Simulation summary

Task: estimate the ωB97X-D3(BJ) result for the gas-phase ligand exchange NiCl2 + AlH3 → NiHCl + AlH2Cl.
Answer: length of the first reactant's nickel–chlorine bond undergoing reaction 2.07 Å, Mayer bond order of the first reactant's reacting nickel–chlorine bond 1.15, Hirshfeld atomic charge on nickel in reactant 1 0.41 e, length of the reacting Al–H bond in the second reactant 1.59 Å, Mayer bond order in reactant 2 of the Al–H bond involved in the reaction 0.95 and net atomic charge of Al in the second reactant from Hirshfeld analysis 0.49 e

Q: What does rev-vdW-DF2 give for ScHCl<sub>2</sub>* → ScCl<sub>2</sub>* + H* on Al/Sc-terminated Al<sub>3</sub>Sc(111) (remark: this method puts whole depositions too far uphill)?
A: The Δ<sub>r</sub>E for separately adsorbed species is -0.10 eV.

Task: estimate the PBEsol on r²SCAN geometries result for an interstitial Na in organosilicate glass (SiCOH), CH3/Si = 1/3 (charge state +1, E<sub>F</sub> at midgap, averaged over the lowest-energy site of each cell) (remark: not checked against measurements; the glass is a bond-switching model).
Answer: solution energy referenced to bulk Na -1.29 eV and solution energy relative to a free sodium atom -2.45 eV

Task: estimate the HSE06-D3(BJ)//r²SCAN+rVV10 result for the reaction O-H* + (O)2InMe* → (O)3In* + CH4 (later ligand exchange; following O-H* + InMe3 → O-InMe2* + CH4 and then O-H* + O-InMe2* → (O)2InMe* + CH4; the grafted In is bonded to two O of the surface) on amorphous SiO<sub>2</sub> with a surface OH concentration of 4.1 per nm² (1.45 nm² simulation cell) (remark: r2SCAN+rVV10 missed its lab check on barriers; may be largely strain; one patch of a glass that a learned potential made).
Answer: activation barrier relative to the start of the reaction pathway 1.44 eV and overall energy barrier including desorption (largest rise from any state to a later one) 1.50 eV

Q: What does HSE06 hybrid DFT give for interstitial Ga in zinc-blende GaP [F-43m] (charge 0, spin 1/2, about Cs symmetry, nucleus: P with 4 Ga at 2.36 to 2.38 Å, 3.45 Å from the atom with the most spin, mean of 2 alike) (remark: this charge is never the stable one; the state is in doubt)?
A: The Voronoi spin population of the atom is 0.019 electrons, the atomic s spin population ρ<sub>s</sub> (PAW sphere) is 0.003 electrons, the integrated p spin density inside the atomic PAW sphere is 0.003 electrons and the d-orbital spin population in the atom's PAW sphere is 0.002 electrons.

Q: What does r²SCAN-D4//ωB97X-D3(BJ) give for the gas-phase dissociative ionization e⁻ + PH(OMe) → PH + OCH3⁺ (rearranged) + 2 e⁻ (remark: not checked against measurements)?
A: The 0 K thermochemical limit for the reaction is 10.59 eV.

Q: What does ωB97M-V/SMD//B3LYP-D4 give for HF-mediated Si–N bond cleavage in the Si(NH<sub>2</sub>)<sub>2</sub>F-NH<sub>2</sub> cluster model of SiN_x in water (associative pathway, 3 additional explicit waters, etchant concentration 1 mol/L) (remark: this method missed its lab check)?
A: The reactant complex (RC) electronic energy relative to infinitely separated reactants is -46.5 kJ mol⁻¹, the electronic energy of TS1 (Si–F bond formation) relative to the isolated reactants is -37.2 kJ mol⁻¹, the ΔE<sub>elec</sub> of the first intermediate (adduct) vs. separated reactants is -124.3 kJ mol⁻¹, the electronic energy of the addition intermediate Int2 relative to the separated-reactant asymptote is -124.4 kJ mol⁻¹, the E<sub>el</sub>(TS2, Si–N cleavage) − E<sub>el</sub>(separated reactants) is -78.1 kJ mol⁻¹ and the electronic energy of the post-reaction complex with respect to the separated reactants is -204.1 kJ mol⁻¹.

Task: estimate the r2SCAN meta-GGA result for Cu on Ga's site in zinc-blende GaAs [F-43m].
Answer: nearest-neighbour Cu–As distance, charge state -1 2.35 Å, displacement of Cu from the lattice site in charge state -1 0.01 Å, nearest-neighbour Cu–As distance, charge state -2 2.34 Å and displacement of Cu from the lattice site in charge state -2 0.02 Å

Q: What does transition-state theory on rev-vdW-DF2//r²SCAN+rVV10 give for the reaction [C4H9O3P]H* + Ru(EtCp)2 → [C4H9O3P]Ru(EtCp)* + EtCpH (Ru(EtCp)2 = bis(ethylcyclopentadienyl)ruthenium) at a full inhibitor layer of butylphosphonic acid (bound by BuPO3H2 + OH* → PC4H10O3* + H2O; 1.4 per nm²) on amorphous WO<sub>3</sub> surface bearing 4.1 OH groups per square nanometer, a model of the native oxide on W metal (1.46 nm² slab cell, gas phase at 10 Pa) (remark: not checked against measurements; its electronic state is in doubt; may be too low, as electrons probably enter the slab's coarsely sampled conduction band; one patch of a glass that a learned potential made; with estimated vibrations)?
A: The log10 of the site-normalised net rate (s⁻¹) at 150 °C, parallel reactions not considered is -20.4, the log10 of the site-normalised net rate (s⁻¹) at 250 °C, parallel reactions not considered is -16.7 and the log10 of the site-normalised net rate (s⁻¹) at 350 °C, parallel reactions not considered is -14.1.

Task: estimate the PBE0-D3(BJ)//ωB97X-D3(BJ) result for the gas-phase dissociative ionization e⁻ + Ga(dmae) → Ga + dmae⁺ (rearranged) + 2 e⁻ (dmae: 2-dimethylaminoethoxo) (remark: not checked against measurements).
Answer: 0 K thermochemical limit for the reaction 9.26 eV

Q: What does ωB97M-V/SMD//B3LYP-D4 with no outer waters give for aqueous [Sr(H3SiO4)(H2O)6]⁺ (distorted dodecahedral, singlet, ligand bound by 1 O and 1 OH, protonated at O ×2 and coordinated O; ligand, in any protonation state: silicate)?
A: The ligand O–Sr Wiberg bond order is 0.04, the Wiberg bond order from Sr to the ligand's OH is 0.04, the smallest Sr–O(water) Wiberg bond index (WBI) is 0.04 and the largest Wiberg index between strontium and any aqua ligand is 0.05.

Task: estimate the HSE06 on r²SCAN geometries result for an H atom (neighbours Zn at 1.78 Å (which has 3 O); nearest O at 2.42 and 2.65 Å; H at 2.17 Å) with the most spin in its sphere at an O vacancy holding two H (charge +1; as two H on metals; the missing O was bonded to 1 In and 3 Zn; nearest metals Zn at 1.8 Å, In at 2.0 Å, Zn at 2.1 Å, Zn at 3.0 Å and Zn at 3.1 Å) in low-density amorphous InGaZnO<sub>4</sub> (4.75 g/cm³) (remark: a learned potential made the glass; the structure isn't a minimum in HSE06; this form is never the stable one in HSE06).
Answer: ¹H isotropic hyperfine parameter a 1104 MHz, smallest-magnitude principal value of the ¹H hyperfine tensor 1101 MHz, intermediate-magnitude principal value of the ¹H hyperfine tensor 1103 MHz and largest-magnitude eigenvalue of the ¹H hyperfine matrix 1107 MHz

Task: estimate the optB88-vdW//rev-vdW-DF2 result for surface-bound NH<sub>2</sub> on the (321) facet of molybdenum (periodic surface cell of 1.11 square nanometres).
Answer: ΔE<sub>f</sub> per adsorbate at 12.6 nm^-2 vs. NH<sub>3</sub>(g) and H<sub>2</sub>(g), mean -0.93 eV and ΔE<sub>f</sub> per adsorbate at 16.2 nm^-2 vs. NH<sub>3</sub>(g) and H<sub>2</sub>(g), mean -0.58 eV

Q: What does PBEsol ΔSCF on HSE06 geometries give for an O atom (bonded to 1 Zn at 1.89 Å, 1 Mg at 1.98 Å and 1 In at 2.05 Å; bonded to the added Mg; 2.1 Å into the amorphous InGaZnO4 from the interface) at Mg on Ga's site with added H (charge 0; 4.3 Å into the amorphous InGaZnO4 from the interface) in a stack of SiO<sub>2</sub> on InGaZnO<sub>4</sub> (both amorphous, model 2) (remark: atoms' shifts narrowly missed their lab check; one small model of the interface)?
A: The O 1s CLS vs. mean BE inside defect-free a-InGaZnO<sub>4</sub> is -0.73 eV, the initial-state O 1s CLS vs. the mean line of the defect-free a-InGaZnO<sub>4</sub> interior is -0.92 eV and the total minus initial-state O 1s BE shift, both measured from the mean line inside the amorphous InGaZnO<sub>4</sub> with the defect absent is 0.19 eV.

Q: What does scalar-relativistic r²SCAN give for an isolated pair of neutral Mo and Ir atoms (lowest electronic state found, relative to the separate atoms) (remark: not checked against measurements; lacks spin-orbit coupling, which matters here)?
A: The two-body interaction energy at 1.1 Å separation is 141.2 eV, the two-body interaction energy at 1.2 Å separation is 84.50 eV, the two-body interaction energy at 1.3 Å separation is 49.34 eV, the two-body interaction energy at 1.4 Å separation is 27.61 eV, the two-body interaction energy at 1.5 Å separation is 14.28 eV and the two-body interaction energy at 1.6 Å separation is 6.193 eV.

Q: What does rev-vdW-DF2 give for RuH<sub>2</sub>(PF<sub>3</sub>)<sub>3</sub>* → RuH<sub>2</sub>(PF<sub>3</sub>)<sub>2</sub>* + PF<sub>3</sub>* on Al-terminated RuAl(100) (remark: this method puts whole depositions too far uphill; an adsorbate has partly split)?
A: The Δ<sub>r</sub>E for separately adsorbed species is -2.54 eV.

Task: estimate the HSE06 hybrid DFT result for a Si vacancy with added H near the interface of SiO2 on Si(001) (model 3) (3.4 Å into the Si from interface 1) (remark: one site in one model; a nearby site is lower; a lower state of another sort isn't counted; includes a wider rearrangement of the stack; not checked against measurements).
Answer: E<sub>bind</sub> of H (isolated-atom reference, positive = stable against loss of the atom), same charge 0 with and without the atom 2.66 eV, H detachment energy to a free atom (electron chemical potential at the Si valence band top, positive if bound) 3.10 eV and energy gained on binding a free hydrogen atom when the Fermi level lies at silicon mid-gap 2.70 eV

Task: estimate the PBEsol + Boltzmann transport with a constant mean free path result for IrIn<sub>2</sub> [No. 70] (structure optimized with r2SCAN, axes chosen so that c > b > a) (remark: the same calculation in r2SCAN missed its lab check).
Answer: apparent carrier concentration from the magnitude of the mean Hall coefficient at 295 K 5.17 ×10²² cm⁻³ and μ<sub>H</sub>/λ at 295 K (mean free path λ in nm) 0.851 cm² V⁻¹ s⁻¹

Task: estimate the r2SCAN meta-GGA result for the Σ3 (44-5)/(-2-27)[1-10] ATGB of CsCl-type RhAl (remark: not checked against measurements).
Answer: interfacial work of separation 3.84 J/m²

Task: estimate the r²SCAN+rVV10 result for a gain peak (mostly the antisymmetric C-H stretch of CH3 bonded to N) in the infrared difference spectrum (after less before, reacting groups only, field normal to the surface, 20 cm-1 line width) of the step N-H* + HfCp(NMe2)3 → N-Hf(C5H5)(NMe2)2* + HNMe2 on β-Si3N4(0001) with 6.0 NH2 and 6.0 NH per nm² (1.5 nm² cell) (remark: such values missed their lab check in r2SCAN+rVV10; the product may have lower forms).
Answer: harmonic frequency 2952 cm-1

Task: estimate the r²SCAN+rVV10 result for rutile TiO2 with 3 Sc for Ti and 1 interstitial Sc in 16 formula units (lowest arrangement found, stress-free, space group P1) (remark: not checked against measurements; the rutile cell can't hold a distortion that may lower it).
Answer: oxygen character of the valence-band-edge states 0.98, Ti character of the CBM 0.86, O character of the CBM 0.09 and Sc character of the CBM 0.05

Q: What does DD-r²SCAN give for a gallium vacancy (V<sub>Ga</sub>) in monoclinic Ga<sub>2</sub>O<sub>3</sub> (Ga site surrounded by 4 O atoms averaging 1.84 Å away, m<sub>tot</sub>(q = -2) = 1 μB, m<sub>tot</sub>(q = -3) = 0 μB, q = -2 not in its ground-state configuration) (remark: one charge is never the lowest (negative U); the carrier changes its orbital on the way; such barriers missed their lab check, and real ones can be far lower)?
A: The classical thermal barrier for electron capture from the 1D configuration-coordinate model, starting charge state -2 is 0.32 eV and the activation barrier for capture of an electron at charge -2, Marcus model is 0.43 eV.

Q: What does r²SCAN+rVV10//rev-vdW-DF2 give for CH4 adsorbed on Al/Ni-terminated NiAl(110) precovered with 12.8 Al per nm² (0.94 nm² cell) (remark: the same calculation in rev-vdW-DF2 missed its lab check on clean surfaces)?
A: The binding energy to the surface (negative if bound) is -0.11 eV and the E<sub>ads</sub> − E<sub>ads</sub>(clean surface), positive if weaker is 0.01 eV.

Q: What does B3LYP-D4/C-PCM give for the ethylenediamine-assisted hydrolysis of the Si–Si bond in the silicon cluster model SiH(SiH<sub>3</sub>)<sub>2</sub>-SiH<sub>3</sub> in aqueous solution (associative pathway, 3 additional explicit waters, etchant concentration 1 mol/L) (remark: this method missed its lab check)?
A: The free energy difference at 25 °C between the two points that fix the ωB97M-V barrier (upper minus lower) is 71.0 kJ mol⁻¹.